Computed values

Within MACE-MPA-0 (machine-learned potential), Ca6Sn2O in P-3m1 is found to have a volume of 27 Å³/atom.
An isolated sheet of TaSe2 (tantalum diselenide) (180°-twisted bilayer, Se-on-Se stacking) was studied in r2SCAN+rVV10, where its calculated band gap equals 0.0 eV.
In experiments on BiTaO4 (phase not stated), the density is 9.149 g/cm³ (from XRD lattice parameters). BiTaO4 in P2/c was studied in r²SCAN, where its lattice constant a equals 5.281 Å, its lattice constant b equals 5.662 Å, its lattice constant c equals 5.404 Å, its density equals 9.390 g/cm³, its mean distance to the nearest neighbour equals 2.011 Å and its β of the conventional cell equals 96.58 °.
Within PET-OMat-S (machine-learned potential), ordered Cr3Sn0.5Ge0.5 in P-6m2, No. 187 ((1,1) superlattice) is found to have an elastic Debye temperature of 426.9 K.